Calculated properties

At the RPBE//rev-vdW-DF2 level, CH$_{2}$CNCH$_{2}$* → CH$_{2}$N* + CH$_{2}$C* on Al/Rh-terminated RhAl(110) shows an E$_{a}$ from the adsorbed reactant of 1.08 eV.
According to r²SCAN+rVV10//rev-vdW-DF2, the reaction SiHN(CH3)2* → SiN(CH3)2* + H* on W(110) (remark: the same calculation in rev-vdW-DF2 missed its lab check; the top lies below the separated reactants or products) has an E$_{a}$ from the adsorbed reactant of -0.02 eV.
At the r²SCAN+rVV10//rev-vdW-DF2 level, the decomposition of adsorbed Ru(CH$_{2}$C(CH)CH$_{2}$) to an adsorbed Ru atom and adsorbed CH$_{2}$C(CH)CH$_{2}$ on the Al-terminated (100) surface of RuAl (remark: the same calculation in rev-vdW-DF2 missed its lab check) shows an E$_{a}$ from the adsorbed reactant of 0.94 eV.
According to rev-vdW-DF2, the reaction Ru(CH3C(O)CHC(CH2)O)(acac)(CO)2* → Ru(acac)(CO)2* + CH3C(O)CHC(CH2)O* on Ru(10-15) (acac: acetylacetonate) (remark: this method missed its lab check; the barrier may be far too high, as the path may not begin at the reactant's lowest pose) has an E$_{a}$ from the adsorbed reactant of 0.58 eV.